Calculated properties

## tetragonal MnSr2O3F (space group P4/nmm, no. 129), (100) surface, 5.7 Å thick film
r2SCAN+rVV10 results
remark: not the ground state
magnetic moment: 0.57 μB per atom

## orthorhombic SnSrS2 (space group Pmn2_1, no. 31), (100) surface, 8.3 Å thick film
HISS results
E_vac − E_CBM: 2.90 eV

## orthorhombic GaPbBO4 (space group Pnma, no. 62), silicon dopant on a gallium site (SiGa), substituted fraction x = 1/4
r²SCAN results
substitutional energy: -0.52 eV

## BaAgSbSe3 (space group P21/m), (110) surface, 11.3 Å film
PBEsol results
mean NN distance: 2.729 Å
distance between the top and bottom atomic planes of the slab: 10.48 Å
minimum atomic pair distance r_min: 2.545 Å

## tetragonal Ru3Nb5 (space group P4/mmm, no. 123)
WC results
remark: doubtful: it includes the strain energy of another functional's geometry
ΔHf: -0.16 eV/atom

## Hf3Cu (space group P4/mmm)
r²SCAN results
DOS near EF (about ±0.4 eV): 0.862 states/eV per atom

## rhombohedral Zn5Mg2S7 (space group R3m, no. 160), cadmium dopant on a magnesium site (CdMg) (site 2 of 2), substituted fraction x = 1/6
PBEsol results
substitutional energy: 1.60 eV

## monoclinic PtCs4O4 (space group C2/m, no. 12)
MACE-MPA-0 (machine-learned potential) results
average volume per atom: 26.1 Å³/atom

## TlInF3 (space group C2/m), (010) surface, 6.5 Å film
HISS results
theoretical direct band gap: 3.216 eV

## trigonal AgPt2Mg6 (space group P-3m1, no. 164), (10-11) surface, 14.4 Å thick film
PBEsol results
theoretical energy gap: 0.00 eV

## TaTiNb4Ge4 (space group P4/m)
r²SCAN results
average volume per atom: 16.5 Å³/atom

## monoclinic TiRb2Br4I2 (space group C2/m, no. 12), (001) surface, 12.4 Å thick film
r²SCAN results
E_vac − E_CBM: 4.62 eV

## tetragonal cadmium diarsenide (CdAs2) (space group P4_12_12, no. 92), (001) surface, 10.3 Å thick film
LDA results
E_vac − E_CBM: 3.81 eV

## orthorhombic Al2CuIr (space group Cmme, no. 67), neutral aluminum on the iridium site (AlIr), relative to the pure elements, supercell of 32 atoms
r²SCAN results
defect formation enthalpy ΔHf: 4.53 eV

## AuSnSb2 (space group Cmmm), (100) surface, 5.9 Å film
PBEsol results
work function: 3.69 eV

## Sn2In3Mg, slab model of the (010) surface, thickness ≈ 14 Å, indices referred to the ordered cell
r²SCAN results
work function: 4.20 eV

## Zr5AlSn2 (space group C2/c), neutral Zr-on-Al antisite, 32-atom cell
r²SCAN results
average outward relaxation of the first-neighbor shell around the defect: 0.027 Å
greatest distance moved by any host atom: 0.068 Å

## NiNbAs, slab model of the (100) surface, approximately 9 Å thick, with Sb on the outermost As sites
LDA results
theoretical energy gap: 0.00 eV

## monoclinic Zr2YCa3N6 (space group C2/m, no. 12), (010) surface, 5.0 Å thick film
HISS results
theoretical energy gap: 0.00 eV

## monoclinic Zn3Cd2Se2Te3 (space group Cm, no. 8), (010) surface, 4.3 Å thick film
PBEsol+D3 results
IP: 5.50 eV

## orthorhombic Y2MgO4 (space group Imma, no. 74)
AM05 results
theoretical largest energy gap near the Fermi level: 3.693 eV
theoretical electronic gap between occupied and empty levels: 3.693 eV

## monoclinic Hf4CN3 (space group C2/m, no. 12), neutral carbon monovacancy (VC), relative to the pure elements, supercell of 48 atoms
vdW-DF3-opt2 results
remark: doubtful: it includes the strain energy of another functional's geometry
defect formation enthalpy ΔHf: 2.15 eV

## Ba3SrIn2Ga2O10 (space group P1)
PBEsol results
average volume per atom: 15.3 Å³/atom

## trigonal Zn6CdMgO8 (space group P3m1, no. 156)
DD-RSH-CAM results
theoretical largest energy gap near the Fermi level: 3.883 eV
theoretical electronic gap between occupied and empty levels: 3.883 eV

## La2Rh3Ge (space group P63/mmc)
r²SCAN results
DOS near EF (about ±0.4 eV): 0.649 states/eV per atom

## Sb3Se4 (space group R-3m), neutral Se vacancy (3-fold site), 49-atom cell, Se-rich
r2SCAN+D3(BJ) results
defect formation enthalpy ΔHf: 1.01 eV

## K2CdO2 (space group Pbcn), (010) surface, 12.3 Å film
HSE06 results
E_vac − E_CBM: 1.96 eV

## monoclinic Rb2TeBr4I2 (space group C2/m, no. 12)
HSE06 results
a-axis length: 13.84 Å
cell parameter along the b axis: 7.923 Å
c: 8.138 Å
mass per unit volume: 3.942 g/cm3
mean NN distance: 2.961 Å
mean Rb–neighbor distance (5 nearest neighbors): 3.669 Å

## LaRhPdSi2 (space group I-4m2), (100) surface, 4.1 Å film
r²SCAN results
DOS near EF (about ±0.2 eV): 0.852 states/eV per atom

## rhombohedral Cu2Pt2Co (space group R-3m, no. 166), (10-11) surface, 6.9 Å thick film
PBEsol results
magnetic moment: 0.50 μB per atom

## tetragonal NiCo2Mo (space group I4/mmm, no. 139), neutral molybdenum monovacancy (VMo), 32-atom simulation cell
r²SCAN results
DOS near EF (about ±0.4 eV): 0.941 states/eV per atom
spin polarization near EF: -32.78 %
total spin moment per cell: 16.18 μ_B
maximum site-projected spin moment: 1.559 μ_B

## orthorhombic RhHfSi (space group Pnma, no. 62)
TM results
DOS near EF (about ±0.4 eV): 0.606 states/eV per atom